First-principles data

YGaCO (space group R3̄m, rhombohedral) | SevenNet-0 (machine-learned potential) | softest optical mode frequency at q = 0 (negative if unstable): 78.59 1/cm
SrFeN₂ (space group Cmce, orthorhombic) | DFT (LDA) | density of states within about 0.4 eV of the Fermi energy: 0.634 states/eV per atom
Mg4Pt2PdCu (space group R-3m) | hybrid DFT (HSE06) | heat of formation: -0.76 eV per atom
Mg₂Pb₅Se₂Te₅ (space group R3m, rhombohedral) | B1WC | calculated Eg (direct): 1.213 eV